DFT results

transition-state theory on optB88-vdW//r2SCAN+rVV10 run on a-Al₂O₃ with an OH site density of 7.2 sites/nm², reaction O-[C2H6ClSi]* + MoO2Cl2 → O-MoO2Cl* + [C2H6ClSi]Cl at a full inhibitor layer of dichlorodimethylsilane (bound by SiMe2Cl2 + H* → SiC2H6Cl* + HCl; 3.6 per nm²), 1.11 nm² cell, gas at 10 Pa (remark: not checked against measurements; one patch of a glass that a learned potential made; the slab has a lower form; with estimated vibrations) finished: kB T² d ln k/dT for the reaction from the adsorbed state at 400 °C = 2.15 eV, common logarithm of the forward reaction rate coefficient (per second, from the adsorbed state) at 400 °C = -3.7, log10 of the back-reaction rate constant in s⁻¹ at 400 °C = 8.7, decadic logarithm of the reaction probability per incident molecule at 400 °C = -17.2
rev-vdW-DF2 run on RuF₄ adsorbed on the Al-terminated RuAl(100) surface pre-covered by 11.2 F nm⁻², 1.07 nm² cell (remark: the surface itself rearranges; the layer rearranges into a higher form than its reference, and a lower one may exist) finished: nearest surface Al distance from adsorbate Ru = 2.62 Å, nearest-neighbor distance from adsorbate Ru to surface Ru = 2.92 Å, nearest surface Al distance from adsorbate F = 1.78 Å, length of the longest Ru-F bond within the adsorbed species = 2.07 Å
RPBE on r2SCAN geometries run on tantalum monocarbide (TaC) in Fm3̄m, Ru(Ta) center, rich limits set by the pure elements or spontaneous vacancies, ignoring other compounds (remark: not checked against measurements) finished: heat of solution of bulk ruthenium at the Ta-rich limit = 2.23 eV, heat of solution of bulk ruthenium at the C-rich limit = 1.81 eV
HSE06 ΔSCF on r2SCAN+rVV10 geometries run on bare monoclinic HfO2(001), surface O atom (bonded to W of the adsorbate; 2.8 Å above the adsorbate-free surface's top heavy atom) beside reacted WF6 (split into F5OW (with O from the slab, on Hf) and F (on Hf)), coverage 0.95 per nm² (remark: its lab check passed, but had no case like this; the surface is metastable, as it has a lower form; other products may be lower; less sure, as electrons probably drifted into a level that the hole pulls down) finished: O 1s XPS peak position on a binding-energy scale zeroed at the adsorbate-free surface's vacuum level and calibrated with one measured line = 538.55 eV, XPS chemical shift of O 1s from the substrate component = 2.50 eV
r2SCAN-D4//ωB97X-D3(BJ) run on the gas-phase dissociative electron attachment e⁻ + CrO2Cl → CrOCl + O⁻ (remark: not checked against measurements) finished: thermochemical onset at 0 K = 3.63 eV
r2SCAN meta-GGA run on MgO in Fm-3m, interstitial F (remark: the guest may have taken a host atom's site) finished: Bader charge on F for defect charge state q = +1 = -0.96 e
PBE0-D3(BJ)/SMD//B3LYP-D4 run on H₂O₂-induced Ge–Si bond oxidation with F⁻ participation in aqueous medium for a cluster mimicking SiGe (Ge(SiH₃)(OH)₂-SiH₃), 3 further explicit waters, etchant at 1 mol/L, its parts already together, multistep oxidation (remark: this method missed its lab check; no saddle was found, so a constrained structure stands in for it) finished: first transition-state free energy referenced to the reactants at infinite separation (silicon–fluorine bond formation, 25 °C) = 38.8 kJ/mol
r2SCAN on HSE06 geometries run on bixbyite indium sesquioxide in Ia3̄, Oᵢ center, charge +1, spin 1/2, about C1 symmetry, nucleus: In with 6 O at 2.16 to 2.23 Å, 4.69 Å from the atom with the most spin (remark: the isotropic part lacks core polarization) finished: indium-115 isotropic HFC constant = -7.77 MHz, ¹¹⁵In dipolar hyperfine coupling T (A∥ = A_iso + 2T) = 0.60 MHz
r2SCAN+rVV10 run on self-standing TiO₂(111) film of 2 cationic layers derived from the bulk brookite structure, indexed on a 9.2 × 5.4 × 5.1 Å cell, bare (remark: not checked against measurements; the k-mesh can miss a band edge) finished: ionization energy (IE) on the side with the higher vacuum energy = 7.77 eV, IE (lower-E_vac face) = 7.66 eV, depth of the conduction band minimum below the higher of the two surface vacuum levels = 4.64 eV, EEA on the low-vacuum-level side of the slab = 4.53 eV, calculated electronic band gap (counting any surface states) = 3.13 eV
r2SCAN meta-GGA run on substitutional Ni on the Rh site at the Σ3 (111)[11̄0] symmetric tilt grain boundary of CsCl-type RhAl, most stable site, one solute atom per 0.61 nm² finished: d_min(Ni-Al) at the Ni solute = 2.45 Å, d_min(Ni-Rh) at the Ni solute = 2.92 Å, Voronoi atomic volume of segregated Ni = 13.9 Å^3
r2SCAN+rVV10 run on HfO₂ in the tetragonal P42/nmc structure with Sc replacing 6.25% of the cations, charge-balanced by vacancies on 1.56% of the O sites, clamped to the polar phase's (111) plane at +1% biaxial strain, in its own lowest orientation, one quasi-random Hf30Sc2O63 cell (remark: the tetragonal cell is distorted, and is tetragonal only on average) finished: cell volume normalized per cation site = 33.14 Å^3, mean in-plane stress (tensile positive) = -0.1 GPa
HSE06 on r2SCAN+rVV10 geometries run on free-standing (001) slab of monoclinic (P21/c) Hf₀.₅Zr₀.₅O₂ with 8 cation layers, Hf and Zr in alternate planes, with 2 × (O replaced by 2 F) on each face per 27 Å² cell (remark: not checked against measurements; the k-mesh can miss a band edge) finished: ionization energy (IE) on the side with the higher vacuum energy = 10.37 eV, IE (lower-E_vac face) = 10.26 eV, depth of the conduction band minimum below the higher of the two surface vacuum levels = 4.93 eV, EEA on the low-vacuum-level side of the slab = 4.83 eV, calculated electronic band gap (counting any surface states) = 5.44 eV
r2SCAN meta-GGA run on a-In–Ga–Zn–O with cation ratio In:Ga:Zn = 3:1:2, O atom (bonded to 2 In and 1 Zn; 3.07 Å from the defect) at an O vacancy (charge 0; the missing O was bonded to 1 In and 3 Zn; nearest metals In at 1.7 Å, Zn at 2.0 Å, Zn at 2.3 Å, Zn at 2.5 Å and Zn at 3.4 Å) (remark: such values missed their lab check; a learned potential made the glass; it may ionize in a larger cell) finished: C_Q (e²qQ/h) of ¹⁷O = 5.20 MHz, EFG asymmetry parameter η = 0.49
transition-state theory on HSE06-D3(BJ)//r2SCAN+rVV10 run on a-Si₃N₄ surface bearing 4.3 NH₂ groups and 4.3 NH groups per nm², reaction [C2H3O2]* + RuCpEt(CO)2 → [C2H3O2]Ru(C5H5)Et(CO)* + CO (RuCpEt(CO)2 = dicarbonyl(cyclopentadienyl)(ethyl)ruthenium) at a full inhibitor layer of acetic acid (bound by AcOH + NH2* → C2H3O2* + NH3; 4.3 per nm²), less one molecule per cell,, 1.16 nm² cell, gas at 10 Pa (remark: not checked against measurements; an unconfirmed saddle; its edge-sharing tetrahedra may be unusually reactive; one patch of a glass that a learned potential made; the slab has a lower form; with estimated vibrations) finished: common logarithm of the forward reaction rate coefficient (per second, from the adsorbed state) at 250 °C = -15.2
r2SCAN meta-GGA run on a-In–Ga–Zn–O with cation ratio In:Ga:Zn = 4:2:3, Zn atom (bonded to 4 O; 3.91 Å from the defect) at interstitial H (charge +1; as a hydroxyl; nearest metals Zn at 2.3 Å, Zn at 2.4 Å, Zn at 2.4 Å, In at 2.5 Å and Ga at 3.0 Å) (remark: such values missed their lab check; a learned potential made the glass) finished: ⁶⁷Zn quadrupolar coupling constant C_Q = -18.4 MHz, EFG asymmetry parameter η = 0.70
RPBE//rev-vdW-DF2 run on MoOCl3 adsorbed on Mo/Si-terminated tetragonal MoSi2(110) (remark: the same calculation in rev-vdW-DF2 missed its lab check on binding energies) finished: harmonic-oscillator adsorption free energy at 10 Pa, 200 °C = -1.16 eV, harmonic-oscillator adsorption free energy at 10 Pa, 300 °C = -0.85 eV, harmonic-oscillator adsorption free energy at 10 Pa, 400 °C = -0.54 eV
r2SCAN on r2SCAN+rVV10 geometries run on bare (110)-oriented molybdenum surface, adsorbed product of the step OH* → O* + H* (earlier: OH is adsorbed alone), coverage 0.89 per nm² (remark: the product may have lower forms) finished: Φ (with adsorbate) = 4.64 eV
PBEsol on HSE06 geometries run on 4H-carborundum, Oᵢ-V(Si) associate, 4H polytype, charge -1, spin 1/2, on the hexagonal site of Si, about Cs symmetry, nucleus: C with 3 Si at 1.79 Å, 3.45 Å from the atom with the most spin finished: ¹³C Fermi contact term a = 51.5 MHz, ¹³C anisotropic hyperfine parameter b (A∥ = a + 2b) = 12.7 MHz, N↑ − N↓ in the atom's Voronoi cell = 0.145 electrons
r2SCAN meta-GGA run on non-crystalline InGaZnO₄, O atom (bonded to 2 In and 2 Zn; 3.97 Å from the defect) at interstitial H (charge +1; as a hydroxyl; nearest metals Zn at 2.3 Å, Zn at 2.3 Å, Zn at 2.5 Å, In at 2.6 Å and Ga at 2.9 Å) (remark: not checked against measurements; a learned potential made the glass; without the cell's charged background, about 0.2 eV higher per unit of positive charge; with the core hole its sign may differ) finished: initial-state chemical shift of the O 1s binding energy from its mean in the defect-free film = 0.73 eV, O 1s binding energy shift in the initial-state approximation, relative to the same atom without the defect = 0.14 eV
r2SCAN+rVV10 run on a shorted capacitor of tetragonal (P4mm) PbTiO3 (001) between IrO2-ended SrIrO3(001) electrodes, 17 cation planes thick, ending in PbO, cubic perovskite SrIrO3 strained to fit the film, abrupt single-domain model, planes counted from the interface that the polarization points away from (remark: not checked against measurements) finished: mean net Bader charge on the cations of cation layer 7 = 1.43 e, mean net Bader charge on the cations of cation layer 8 = 2.30 e, mean net Bader charge on the cations of cation layer 9 = 1.43 e, mean net Bader charge on the cations of cation layer 10 = 2.30 e, mean net Bader charge on the cations of cation layer 11 = 1.43 e, mean net Bader charge on the cations of cation layer 12 = 2.30 e
r2SCAN + harmonic transition-state theory run on O vacancy near the amorphous SiO₂/amorphous InGaZnO₄ interface (model 2), 0.4 Å into the amorphous SiO2 from interface 1, total charge +2, reaction: H in the O vacancy + H on a nearby anion → the vacancy + H2 (remark: one path at one site in one model; no saddle lies above both ends; only H's modes are counted, with one too many at the saddle; no tunnelling; not checked against measurements) finished: hydrogen-to-deuterium isotope effect on the forward reaction rate at 125 °C = 2.4, hydrogen-to-deuterium isotope effect on the forward reaction rate at 400 °C = 1.4
optB88-vdW//r2SCAN+rVV10 run on a-SiO₂ with an OH site density of 4.1 sites/nm², reaction [C4H10O2Si]H* + MoO2Cl2 → [C4H10O2Si]MoO2Cl* + HCl at a full inhibitor layer of butyltrihydroxysilane (bound by Si(nBu)(OH)3 + H* → SiC4H11O2* + H2O; 2.8 per nm²), less one molecule per cell,, 1.45 nm² cell (remark: not checked against measurements; an unconfirmed saddle; one patch of a glass that a learned potential made; the slab has a lower form) finished: TS energy relative to separated reactants = -0.35 eV, activation energy Ea referenced to the adsorbed state = 0.69 eV
harmonic transition-state theory on r2SCAN+rVV10//rev-vdW-DF2 run on CH₃CH₂CH₂CH₂_ads → CH₃CH₂CH₂CH_ads + H_ads on silicon-terminated CoSi₂(111) (remark: the same calculation in rev-vdW-DF2 missed its lab check on barriers) finished: lg(k_fwd/s⁻¹) at 200 °C = 8.3, lg(k_fwd/s⁻¹) at 300 °C = 9.0, lg(k_fwd/s⁻¹) at 400 °C = 9.5, base-10 logarithm of the per-site reverse rate constant in s⁻¹ at 300 °C and unit coverages = 9.6
r2SCAN+rVV10 run on borophosphosilicate glass with three B and two P to 14 Si (modelled as Si28B6P4O75), one triplet O2 molecule, at one cell's bottleneck, in a ring of 4 Si, 1 B, 2 P and 7 O atoms, centred 1.82 Å from the nearest atom of the undisturbed glass, closest contact O to O 2.43 Å (remark: the glass is a bond-switching model; the search can miss sites where the gas takes an electron or reacts) finished: diffusion jump length λ = 5.2 Å, largest shift in position of a glass atom from before to after the hop = 0.5 Å, migration energy Em for that individual jump from its shallower side, computed with coarser settings = 0.59 eV, barrier height of that single hop above the lower of its two minima, at coarser numerical settings = 0.95 eV
GGA-PBEsol run on Ge-doped polar orthorhombic Hf₀.₂₅Zr₀.₇₅O₂ (Pca2₁) with Ge on 3.12% of cation sites, stress-free, one quasi-random Zr24Hf7GeO64 cell (remark: not checked against measurements) finished: average high-frequency dielectric constant ε∞ = 5.41
ωB97M-V//ωB97X-D3(BJ) run on the gas-phase dissociation WCl5(NH2)⁺ → WCl4(NH2)⁺ + Cl (remark: not checked against measurements) finished: fragmentation energy at 0 K = 0.76 eV
ωB97M-V//ωB97X-D3(BJ) run on the gas-phase ion-pair formation e⁻ + GeOCl → GeCl⁺ + O⁻ + e⁻ (remark: not checked against measurements) finished: thermochemical onset at 0 K = 9.78 eV
scalar-relativistic MP2 run on an isolated pair of neutral Kr and Pb atoms, lowest electronic state found, head-on collision, by centre-of-mass energy (remark: not checked against measurements; lacks spin-orbit coupling, which matters here) finished: distance of closest approach at 1 eV = 2.484 Å, distance of closest approach at 3 eV = 2.214 Å, distance of closest approach at 10 eV = 1.885 Å, distance of closest approach at 30 eV = 1.575 Å, distance of closest approach at 100 eV = 1.245 Å
rev-vdW-DF2 run on adsorbed CHOH on Si-terminated C54-TiSi₂(111) finished: net charge of the adsorbed species by Bader analysis = -1.04 e, change in work function due to adsorption of one adsorbate per 1.36 nm² = -0.18 eV, ω_max of the adsorbate (harmonic) = 3508 cm⁻¹
transition-state theory with Eckart tunneling on ωB97M-V//ωB97X-D3(BJ) (ωB97X-V for some structures) run on the gas-phase reaction Ru(tmm)(CO)2 + C6H5OH → RuH(OC6H5)(tmm)(CO)2, second reactant: a molecular model of a phenolic hydroxyl; surface modeled: an oxidised carbon mask, or a resist; tmm: trimethylenemethane (remark: not checked against measurements; in ωB97M-V at 300 °C it's limited by the product's own Gibbs energy, so only an upper bound; a species has a lower, rearranged form; a lower saddle may exist; needs a change of spin, so may be far slower; a species is a high-lying triplet, not what would really form) finished: log10 of the singlet-channel high-pressure limiting rate coefficient in cm³ molecule⁻¹ s⁻¹ at 100 °C = -36.1, log10 of the singlet-channel high-pressure limiting rate coefficient in cm³ molecule⁻¹ s⁻¹ at 200 °C = -31.3, log10 of the singlet-channel high-pressure limiting rate coefficient in cm³ molecule⁻¹ s⁻¹ at 300 °C = -28.2, log10 of the singlet-channel high-pressure limiting rate coefficient in cm³ molecule⁻¹ s⁻¹ at 400 °C = -25.9
r2SCAN + T-matrix and Boltzmann transport run on diamond (carbon), Ce(C) center, neutral, 1e20 defects/cm³ (remark: this method missed its lab check) finished: mean inverse phonon lifetime at 4 THz from the defect mass difference alone = 10 ns⁻¹, mean inverse phonon lifetime at 6 THz from the defect mass difference alone = 310 ns⁻¹, mean inverse phonon lifetime at 8 THz from the defect mass difference alone = 600 ns⁻¹, mean inverse phonon lifetime at 12 THz from the defect mass difference alone = 90 ns⁻¹, mean inverse phonon lifetime at 16 THz from the defect mass difference alone = 57 ns⁻¹, mean inverse phonon lifetime at 24 THz from the defect mass difference alone = 76 ns⁻¹
binary-encounter-Bethe (BEB) theory on Hartree-Fock orbitals with an ωB97M-V threshold run on gaseous HfF(NMe2), name: (dimethylamido)fluorohafnium (remark: not checked against measurements; Hartree-Fock's electronic state may differ from DFT's) finished: total electron-impact ionization cross section Q_ion(50 eV) = 12.6 Å², total electron-impact ionization cross section Q_ion(70 eV) = 13.2 Å², total electron-impact ionization cross section Q_ion(100 eV) = 12.9 Å², total electron-impact ionization cross section Q_ion(200 eV) = 10.3 Å², total electron-impact ionization cross section Q_ion(500 eV) = 6.14 Å², total electron-impact ionization cross section Q_ion(1000 eV) = 3.75 Å²